Computed values

compound	case	method	remark	result
pristine InAs(110)	C atom (in C2H5; bonded to 2 H and C, and to In of the surface) of the adsorbed product of the step ZnEt2 → ZnEt* + Et*, coverage 0.64 × 10¹⁴ cm⁻²	r2SCAN on r2SCAN+rVV10 geometries	the product may have lower forms	atoms-in-molecules (AIM) charge on C in the ground state -0.25 e; net Bader charge of the core-ionized carbon atom, core-hole charge included -1.15 e; screening electrons gained by the adsorbate with the core hole (Bader count, which overstates charge transfer) 0.45
P-4m2 phase of InAlP2 in which germanium substitutes for 12.5% of the indium atoms (1.4×10²¹ dopants per cm³)	ordered-alloy model without spin-orbit coupling, periodic arrangement of neutral dopant atoms, undoped bulk r2SCAN cell dimensions	HSE06 on r2SCAN geometries	not checked against measurements	calculated band centre of the majority-spin Ge s impurity band in the band gap above the VBM 1.81 eV; calculated onset of the majority-spin Ge s-derived gap state above the VBM 1.65 eV; calculated majority-spin Ge s gap-level top, E − E_VBM 1.91 eV; occupation of the majority-spin Ge s level in the band gap 100 %; fraction of the majority-spin Ge s in-gap state localized on Ge 29 %
the transition state of the gas-phase abstraction Mo((CH3)3CN)2Cl2 + OH → Mo(CH3C(CH2)(CH3)N)((CH3)3CN)Cl2 + H2O	doublet path	ωB97X-D3(BJ)	-	modulus of the imaginary frequency ω‡ 1124 1/cm; Hirshfeld charge of the first reactant fragment 0.11 e; integrated spin density on the atoms of reactant 1 0.41
clean rutile TiO2(110)	ordered monolayer of the amine C4H11N (R-NH2 → RNH2*, R = butyl), 3.49 molecules per square nanometre, with 2 in the computational cell	r2SCAN+rVV10 on rev-vdW-DF2 geometries	this kind of calculation missed its lab check; sensitive to the slab's thickness; such changes were mostly too negative	work function shift ΔΦ on coating (vacuum-level step, excluding band bending) -2.10 eV